Relaxed structures from a DFT study of In on Cd's site at the Cd core of the 30° Shockley partial in CdTe (F-43m)

They can include metastable forms and reference structures, such as a clean host or a free molecule. Learned potentials proposed many of the starting structures, and made any amorphous part.

The defect in the dipole's cell (Cd287InTe288, charge -1), relaxed in r2SCAN:
576
Lattice="24.8616 -22.7179 1.0841 23.4425 22.7179 -1.3517 0 0 18.5481" pbc="T T T"
Cd 33.176 11.873 -0.67
Te 30.517 10.884 -0.556
Cd 17.081 11.763 -0.551
Te 27.883 7.088 -0.468
Cd 22.485 8.001 -0.455
Cd 30.544 8.054 -0.541
Te 22.475 10.847 -0.486
Cd 25.152 11.804 -0.489
Te 17.12 14.623 -0.54
Te 25.17 14.643 -0.455
Cd 19.81 15.56 -0.461
Cd 27.848 15.615 -0.503
Cd 27.962 4.255 -0.378
Te 19.878 18.408 -0.37
Te 27.894 18.448 -0.412
Cd 22.569 19.376 -0.357
Cd 25.509 0.469 -0.161
Cd 17.448 0.376 -0.058
Te 20.354 -4.254 0.128
Cd 23.013 -3.313 0.055
Cd 31.097 -3.339 0.091
Te 36.628 -4.192 0.19
Te 17.763 -8.042 0.349
Cd 36.601 -7.066 0.314
Cd 15.045 -3.247 0.347
Cd 12.417 -7.076 0.617
Te 9.736 -8.03 0.732
Te 12.4 -4.279 0.692
Cd 39.32 -3.262 0.665
Cd 7.133 -3.279 0.853
Te 47.597 -0.497 0.869
Cd 44.951 0.471 0.936
Te 7.233 -0.446 0.969
Te 39.411 -0.413 1.054
Cd 4.598 0.504 1.096
Te 4.868 3.338 1.335
Cd 7.591 4.258 1.341
Cd 39.856 4.322 1.398
Te 7.652 7.112 1.443
Te 39.906 7.142 1.432
Te 13.116 3.18 1.617
Te 37.171 3.436 1.576
Cd 10.369 7.988 1.552
Cd 34.53 8.13 1.619
Te 34.527 10.944 1.638
Cd 13.065 11.803 1.637
Te 15.757 7.039 1.731
Cd 15.773 4.172 1.782
Te 31.896 7.103 1.769
Cd 18.437 7.977 1.817
Te 18.439 10.835 1.773
Te 26.502 10.867 1.827
Cd 21.12 11.78 1.83
Cd 29.173 11.834 1.767
Te 29.179 14.664 1.808
Te 21.263 3.302 1.93
Te 29.314 3.297 1.945
Cd 31.961 4.272 1.883
Te 23.856 7.081 1.87
Cd 26.527 8.03 1.851
Te 21.15 14.628 1.859
Cd 23.832 15.587 1.867
Cd 26.575 19.405 1.915
Te 34.729 -0.515 1.976
Cd 13.596 0.308 1.992
Cd 23.929 4.24 1.957
Te 23.89 18.428 1.958
Cd 29.51 0.469 2.128
Te 26.859 -0.491 2.166
Cd 21.506 0.473 2.166
Te 18.87 -0.486 2.257
Te 24.377 -4.26 2.378
Te 32.478 -4.272 2.423
Cd 27.046 -3.324 2.363
Cd 35.158 -3.323 2.448
Te 21.701 -19.418 2.541
Cd 24.383 -18.446 2.459
Te 24.464 -15.608 2.537
Cd 27.151 -14.659 2.506
Te 27.172 -11.816 2.526
Cd 29.86 -10.886 2.538
Te 21.779 -8.036 2.545
Te 29.846 -8.039 2.489
Cd 24.45 -7.094 2.484
Cd 32.534 -7.125 2.541
Cd 19.008 -3.31 2.453
Cd 19.143 -14.64 2.641
Te 35.243 -11.861 2.617
Cd 21.81 -10.866 2.574
Te 37.944 -8.043 2.646
Te 16.371 -4.288 2.63
Te 19.137 -11.816 2.674
Cd 16.42 -7.099 2.676
In 37.22 0.753 2.699
Cd 13.77 -10.855 2.855
Te 13.753 -8.043 2.917
Cd 40.64 -7.137 2.855
Te 40.705 -4.28 2.939
Cd 43.417 -3.363 3.042
Cd 11.123 -3.277 3.038
Cd 8.41 -7.075 3.06
Te 8.438 -4.255 3.152
Te 43.64 -0.524 3.249
Te 11.187 -0.472 3.331
Cd 40.982 0.385 3.34
Cd 8.578 0.538 3.268
Te 3.267 -0.471 3.407
Cd 0.618 0.484 3.468
Te 41.153 3.247 3.656
Te 8.946 3.348 3.667
Cd 38.579 8.115 3.756
Cd 11.716 4.181 3.865
Cd 35.932 4.435 3.944
Te 11.697 7.049 3.894
Te 35.889 7.234 3.93
Cd 14.394 7.961 4.045
Te 14.402 10.835 3.969
Cd 33.179 11.873 3.969
Te 17.208 3.283 4.144
Te 19.812 7.071 4.15
Cd 30.548 8.058 4.088
Te 30.518 10.887 4.08
Cd 17.087 11.769 4.087
Cd 25.152 11.808 4.147
Te 17.119 14.626 4.094
Cd 27.848 15.617 4.134
Te 33.343 3.278 4.154
Cd 19.877 4.223 4.238
Te 27.886 7.089 4.168
Cd 22.489 8.009 4.184
Te 22.475 10.853 4.152
Te 25.169 14.647 4.181
Cd 19.809 15.562 4.181
Te 27.893 18.45 4.222
Te 25.302 3.301 4.285
Cd 27.959 4.254 4.255
Te 19.876 18.409 4.281
Cd 22.566 19.379 4.286
Cd 33.491 0.418 4.379
Te 14.903 -0.504 4.502
Te 22.868 -0.48 4.493
Te 30.839 -0.505 4.467
Cd 25.518 0.472 4.476
Cd 17.523 0.472 4.579
Cd 28.401 -18.439 4.742
Te 28.413 -4.265 4.692
Cd 23.024 -3.31 4.694
Cd 31.092 -3.334 4.724
Te 25.705 -19.399 4.77
Te 28.488 -15.595 4.821
Cd 25.825 -10.877 4.844
Te 25.803 -8.037 4.805
Cd 28.482 -7.106 4.801
Te 20.369 -4.261 4.771
Te 36.641 -4.167 4.796
Cd 20.367 -18.462 4.863
Te 20.457 -15.626 4.944
Cd 23.133 -14.661 4.86
Cd 31.189 -14.665 4.85
Te 23.146 -11.823 4.888
Te 31.216 -11.812 4.86
Cd 33.917 -10.901 4.936
Te 33.924 -8.034 4.865
Cd 20.433 -7.086 4.867
Cd 36.602 -7.044 4.938
Cd 15.028 -3.283 4.947
Cd 17.801 -10.862 5
Te 17.771 -8.045 4.988
Te 15.122 -11.787 5.161
Cd 12.419 -7.086 5.253
Cd 39.369 -3.365 5.279
Te 9.735 -8.028 5.371
Te 12.395 -4.279 5.351
Cd 7.135 -3.283 5.481
Te 47.595 -0.495 5.516
Cd 37.319 0.736 5.485
Te 7.248 -0.449 5.593
Cd 44.942 0.466 5.593
Cd 4.611 0.505 5.73
Te 39.792 -0.569 5.752
Cd 12.492 0.304 5.83
Te 4.878 3.338 5.97
Cd 7.606 4.253 5.999
Cd 39.915 4.348 5.968
Te 7.657 7.107 6.088
Te 39.929 7.164 6.052
Te 13.03 3.171 6.184
Cd 10.378 7.967 6.234
Te 37.254 3.461 6.251
Cd 34.533 8.132 6.26
Te 34.529 10.946 6.28
Cd 13.058 11.808 6.271
Cd 15.74 4.078 6.439
Cd 31.972 4.268 6.43
Te 15.734 6.976 6.372
Te 31.899 7.102 6.398
Te 18.429 10.815 6.412
Cd 29.172 11.832 6.403
Te 29.175 14.662 6.445
Te 23.859 7.083 6.506
Cd 18.404 7.953 6.457
Cd 26.529 8.032 6.483
Te 26.5 10.869 6.463
Cd 21.109 11.768 6.469
Te 21.147 14.618 6.498
Cd 23.829 15.583 6.504
Te 21.27 3.302 6.572
Te 29.322 3.302 6.573
Cd 23.934 4.244 6.594
Te 23.893 18.425 6.596
Cd 26.578 19.404 6.553
Te 34.992 -0.429 6.688
Te 26.863 -0.486 6.809
Cd 21.516 0.472 6.798
Cd 29.512 0.474 6.775
Te 18.88 -0.479 6.888
Te 24.383 -4.254 7.02
Te 32.516 -4.241 7.046
Cd 27.053 -3.319 7.002
Cd 24.38 -18.446 7.092
Cd 27.152 -14.653 7.14
Te 29.86 -8.024 7.122
Cd 24.454 -7.088 7.121
Cd 18.993 -3.307 7.073
Cd 35.192 -3.259 7.053
Te 21.699 -19.418 7.169
Te 24.466 -15.607 7.172
Te 27.177 -11.809 7.16
Cd 21.82 -10.858 7.212
Cd 29.864 -10.873 7.171
Te 21.784 -8.029 7.186
Cd 32.549 -7.097 7.166
Cd 19.165 -14.627 7.27
Te 35.244 -11.875 7.266
Te 19.146 -11.805 7.311
Te 37.938 -8.039 7.275
Cd 16.421 -7.082 7.304
Te 16.358 -4.276 7.261
Cd 13.771 -10.85 7.49
Cd 40.644 -7.175 7.508
Te 13.756 -8.038 7.556
Te 40.708 -4.322 7.606
Cd 8.405 -7.076 7.7
Cd 43.405 -3.364 7.69
Cd 11.082 -3.217 7.668
Te 8.422 -4.259 7.791
Te 43.664 -0.524 7.935
Cd 8.642 0.431 7.909
Te 3.275 -0.472 8.04
Cd 41.06 0.525 8.048
Cd 0.625 0.484 8.107
Te 11.231 -0.485 8.159
Te 8.927 3.285 8.315
Te 41.186 3.339 8.292
Cd 38.587 8.108 8.375
Cd 11.699 4.038 8.524
Cd 35.878 4.398 8.542
Te 11.705 6.955 8.547
Te 35.901 7.205 8.561
Te 14.395 10.824 8.599
Cd 33.177 11.874 8.606
Cd 14.374 7.949 8.668
Cd 30.546 8.054 8.715
Te 30.517 10.883 8.714
Cd 17.083 11.751 8.729
Te 17.123 14.609 8.748
Te 17.194 3.232 8.788
Te 33.291 3.329 8.784
Te 19.807 7.06 8.781
Te 27.884 7.093 8.803
Cd 22.482 8.004 8.817
Te 22.473 10.849 8.789
Cd 25.149 11.806 8.783
Te 25.168 14.646 8.819
Cd 19.811 15.555 8.819
Cd 27.846 15.617 8.77
Te 25.305 3.303 8.92
Cd 19.847 4.209 8.866
Cd 27.962 4.26 8.879
Te 19.879 18.404 8.92
Te 27.892 18.45 8.863
Cd 22.571 19.373 8.925
Te 14.861 -0.556 8.966
Cd 33.535 0.512 8.952
Te 22.862 -0.479 9.135
Te 30.903 -0.493 9.084
Cd 25.511 0.473 9.113
Cd 17.444 0.377 9.215
Te 28.434 -4.253 9.327
Cd 23.016 -3.31 9.33
Cd 31.117 -3.33 9.346
Te 25.703 -19.398 9.405
Cd 28.401 -18.441 9.373
Te 25.815 -8.028 9.441
Cd 28.495 -7.096 9.434
Te 20.357 -4.251 9.402
Te 36.617 -4.181 9.428
Cd 20.424 -18.436 9.506
Te 28.484 -15.595 9.456
Cd 31.18 -14.66 9.482
Cd 23.151 -14.648 9.498
Te 23.158 -11.812 9.526
Te 31.212 -11.807 9.494
Cd 25.837 -10.867 9.48
Te 33.916 -8.023 9.499
Cd 20.428 -7.077 9.504
Te 20.473 -15.604 9.583
Cd 17.799 -10.857 9.634
Cd 33.909 -10.887 9.565
Te 17.766 -8.038 9.622
Cd 36.6 -7.06 9.575
Cd 15.045 -3.247 9.62
Te 15.121 -11.792 9.794
Cd 12.417 -7.075 9.891
Cd 39.324 -3.386 9.904
Te 9.736 -8.029 10.007
Te 12.399 -4.279 9.966
Cd 7.132 -3.278 10.127
Te 47.619 -0.501 10.166
Te 7.231 -0.445 10.244
Te 39.623 -0.52 10.3
Cd 44.98 0.471 10.258
Cd 4.595 0.505 10.374
Te 4.866 3.339 10.609
Cd 7.589 4.258 10.615
Cd 39.95 4.377 10.624
Te 7.651 7.112 10.716
Te 39.922 7.183 10.693
Cd 37.237 0.763 10.786
Cd 10.368 7.988 10.826
Te 13.115 3.18 10.891
Te 37.245 3.517 10.881
Cd 34.54 8.126 10.883
Te 34.53 10.94 10.913
Cd 13.064 11.802 10.907
Te 15.757 7.04 11.005
Te 31.897 7.119 11.036
Cd 29.172 11.835 11.035
Cd 15.773 4.173 11.056
Cd 31.938 4.293 11.089
Te 23.854 7.083 11.141
Cd 18.437 7.977 11.095
Cd 26.523 8.034 11.119
Te 18.439 10.834 11.057
Te 26.5 10.87 11.099
Cd 21.12 11.778 11.108
Te 21.151 14.626 11.14
Te 29.179 14.665 11.08
Cd 23.834 15.585 11.144
Te 21.259 3.303 11.201
Te 29.306 3.299 11.207
Cd 23.924 4.243 11.223
Te 23.892 18.426 11.239
Cd 26.576 19.404 11.192
Te 34.853 -0.498 11.347
Cd 13.596 0.308 11.265
Te 26.877 -0.485 11.432
Cd 21.5 0.475 11.435
Cd 29.531 0.471 11.38
Te 18.865 -0.486 11.529
Cd 27.056 -3.318 11.633
Cd 24.398 -18.442 11.736
Te 24.386 -4.253 11.651
Te 32.501 -4.253 11.69
Cd 35.196 -3.352 11.721
Cd 19.007 -3.31 11.727
Te 21.716 -19.414 11.82
Te 24.471 -15.604 11.813
Cd 27.157 -14.653 11.78
Te 27.178 -11.81 11.799
Cd 21.821 -10.855 11.846
Cd 29.865 -10.877 11.812
Te 21.785 -8.026 11.818
Te 29.855 -8.028 11.762
Cd 24.457 -7.087 11.756
Cd 32.544 -7.112 11.812
Cd 19.168 -14.62 11.907
Te 35.242 -11.86 11.89
Te 19.145 -11.8 11.946
Te 37.94 -8.042 11.913
Cd 16.42 -7.098 11.948
Te 16.37 -4.288 11.904
Cd 13.771 -10.855 12.124
Cd 40.639 -7.151 12.141
Te 13.753 -8.043 12.191
Te 40.692 -4.288 12.233
Cd 8.41 -7.073 12.334
Cd 43.405 -3.364 12.321
Cd 11.123 -3.277 12.312
Te 8.439 -4.254 12.426
Te 43.595 -0.515 12.548
Cd 8.579 0.539 12.541
Te 11.188 -0.472 12.605
Cd 40.977 0.509 12.63
Te 3.272 -0.472 12.69
Cd 0.625 0.484 12.766
Te 8.946 3.349 12.94
Te 41.174 3.323 12.936
Cd 38.584 8.114 13.027
Cd 11.716 4.183 13.139
Cd 35.851 4.413 13.207
Te 11.698 7.051 13.168
Te 35.895 7.213 13.2
Te 14.402 10.838 13.242
Cd 33.18 11.874 13.24
Cd 14.394 7.963 13.319
Te 30.516 10.895 13.35
Te 17.208 3.283 13.418
Te 33.272 3.33 13.424
Te 19.813 7.069 13.426
Te 27.881 7.093 13.437
Cd 30.538 8.068 13.352
Te 22.477 10.851 13.427
Cd 17.085 11.776 13.369
Cd 25.154 11.805 13.422
Te 17.115 14.636 13.385
Cd 27.851 15.614 13.408
Cd 19.878 4.222 13.513
Cd 27.945 4.26 13.513
Cd 22.49 8.007 13.46
Te 25.173 14.644 13.457
Cd 19.808 15.565 13.457
Te 27.898 18.448 13.496
Cd 33.473 0.518 13.642
Te 25.292 3.301 13.552
Te 19.869 18.414 13.558
Cd 22.564 19.378 13.563
Te 30.857 -0.502 13.725
Cd 25.51 0.472 13.732
Te 14.903 -0.505 13.776
Te 22.863 -0.482 13.76
Cd 17.522 0.472 13.853
Cd 28.404 -18.439 14.019
Te 20.368 -4.261 14.044
Te 28.423 -4.258 13.965
Cd 23.024 -3.311 13.965
Cd 31.105 -3.337 13.993
Te 25.707 -19.398 14.053
Cd 20.418 -18.439 14.145
Te 28.488 -15.594 14.097
Cd 23.144 -14.65 14.135
Cd 31.188 -14.667 14.124
Te 31.213 -11.814 14.134
Cd 25.831 -10.871 14.117
Te 25.808 -8.031 14.078
Te 33.915 -8.039 14.141
Cd 20.432 -7.086 14.14
Cd 28.487 -7.101 14.074
Te 36.619 -4.198 14.091
Te 20.464 -15.607 14.221
Te 23.151 -11.814 14.162
Cd 33.914 -10.907 14.21
Cd 36.599 -7.079 14.218
Cd 15.028 -3.283 14.222
Cd 17.799 -10.863 14.273
Te 17.77 -8.045 14.262
Te 15.119 -11.789 14.434
Cd 12.42 -7.087 14.528
Te 9.736 -8.028 14.644
Te 12.395 -4.281 14.625
Cd 39.327 -3.374 14.556
Cd 7.137 -3.283 14.756
Te 47.568 -0.494 14.799
Te 39.595 -0.507 14.939
Te 7.255 -0.449 14.868
Cd 44.912 0.466 14.889
Cd 4.619 0.506 15.009
Cd 12.493 0.305 15.104
Te 4.881 3.339 15.247
Cd 7.609 4.253 15.273
Cd 39.943 4.367 15.277
Te 39.918 7.175 15.336
Te 7.658 7.108 15.362
Cd 37.211 0.759 15.504
Te 13.031 3.172 15.458
Te 37.234 3.514 15.518
Cd 10.379 7.968 15.508
Cd 34.535 8.13 15.53
Te 34.529 10.943 15.55
Cd 13.061 11.806 15.549
Te 15.734 6.977 15.646
Cd 15.742 4.079 15.714
Cd 31.909 4.308 15.728
Te 31.888 7.13 15.67
Cd 18.405 7.953 15.733
Te 18.431 10.816 15.687
Te 26.502 10.866 15.738
Cd 21.112 11.767 15.743
Cd 29.173 11.83 15.68
Te 29.176 14.66 15.72
Te 21.271 3.3 15.846
Te 29.286 3.298 15.839
Te 23.86 7.08 15.781
Cd 26.529 8.03 15.76
Te 21.15 14.617 15.77
Cd 23.832 15.581 15.778
Cd 26.582 19.401 15.825
Cd 23.936 4.24 15.87
Te 23.896 18.423 15.868
Te 34.825 -0.519 15.973
Cd 29.483 0.469 16.02
Te 26.84 -0.494 16.067
Cd 21.517 0.469 16.07
Te 18.88 -0.48 16.162
Te 24.378 -4.258 16.292
Te 32.49 -4.259 16.332
Cd 18.992 -3.308 16.347
Cd 27.048 -3.325 16.274
Cd 24.381 -18.445 16.375
Te 24.462 -15.607 16.449
Cd 27.149 -14.656 16.416
Te 27.173 -11.813 16.436
Cd 29.86 -10.881 16.447
Te 29.85 -8.032 16.399
Cd 24.451 -7.092 16.395
Cd 32.538 -7.117 16.448
Cd 35.187 -3.372 16.386
Te 21.697 -19.42 16.461
Cd 19.162 -14.624 16.55
Te 35.245 -11.874 16.54
Cd 21.817 -10.859 16.486
Te 21.78 -8.031 16.46
Te 16.357 -4.277 16.535
Te 19.141 -11.804 16.587
Te 37.939 -8.041 16.558
Cd 16.42 -7.084 16.579
Cd 13.771 -10.852 16.767
Te 13.756 -8.041 16.831
Cd 40.631 -7.129 16.786
Te 40.672 -4.265 16.894
Cd 11.084 -3.218 16.942
Cd 8.405 -7.076 16.973
Cd 43.387 -3.357 16.96
Te 8.424 -4.26 17.065
Te 43.546 -0.509 17.193
Cd 8.647 0.431 17.184
Te 3.274 -0.474 17.311
Cd 40.915 0.51 17.324
Te 11.235 -0.486 17.434
Cd 0.626 0.483 17.375
Te 8.929 3.286 17.59
Te 41.149 3.325 17.596
Cd 38.581 8.102 17.677
Cd 11.701 4.039 17.799
Cd 35.824 4.405 17.838
Te 11.706 6.956 17.822
Te 35.889 7.208 17.838
Cd 14.375 7.95 17.943
Te 14.396 10.825 17.876
Te 17.196 3.232 18.063
Te 33.238 3.346 18.05
Cd 19.85 4.206 18.141
Te 19.809 7.058 18.055
Te 14.864 -0.556 18.241
Cd 33.421 0.541 18.219
Te 25.304 3.299 18.199
Te 30.817 -0.509 18.348
Te 22.859 -0.482 18.408
Cd 28.402 -18.441 18.649
Te 28.416 -4.265 18.602
Te 25.706 -19.4 18.683
Te 28.483 -15.596 18.731
Te 25.804 -8.037 18.716
Cd 28.484 -7.107 18.712
Cd 20.392 -18.444 18.787
Cd 23.136 -14.655 18.774
Cd 31.18 -14.663 18.757
Te 23.148 -11.82 18.8
Te 31.21 -11.811 18.769
Cd 25.828 -10.876 18.756
Cd 33.908 -10.892 18.84
Te 33.915 -8.029 18.777
Cd 20.425 -7.08 18.78
Te 20.457 -15.612 18.861
Cd 17.795 -10.861 18.913
Te 15.117 -11.798 19.073
